Simulation summary

| crystal | symmetry | system | theory | remark | net spin magnetic moment per cell [μB] | largest local spin magnetic moment μ_spin [μB] |
|---|---|---|---|---|---|---|
| chalcopyrite magnesium silicon arsenide | - | neutral Si-on-As antisite defect, 32-atom cell | DFT (PBEsol) | - | 0.998 | 0.170 |
| Ba2SnTiO6 | Amm2 | neutral Ba vacancy, 30-atom cell | DFT (PBEsol) | doubtful: the moment doesn't fit the electron count, so bands are partly filled on this k-mesh | 0.906 | 0.091 |
| K2MoO4 | Fd-3m | V substituting for Mo, 12.5% V | DFT (PBEsol) | - | 1 | 0.207 |
| orthorhombic Zr2TiSnN4Cl4 | #42 | Sb-for-Zr substitution, 1 in 6 | vdW-DF-C09 | doubtful | 0.199 | 0.039 |
| monoclinic GeSi2N4 | #6 | C-for-N substitution (site 6 of 8), 1 in 16 | DFT (PBEsol) | - | 1 | 0.223 |
| orthorhombic Ba2ScTaO6 | #38 | P-for-O substitution (next to 2 Ta), 16.7% P | DFT (PBE) | - | 1 | 0.390 |
| beta-gallium selenide | - | Cd-for-Ga substitution, 1 in 16 | hybrid DFT (HSE06) | doubtful | 0.500 | 0.078 |
| rhombohedral Sr2NBr (strontium nitride bromide) | #166 | O-for-N substitution, 1 in 7 | r2SCAN+rVV10 | doubtful | 0.000 | 0.000 |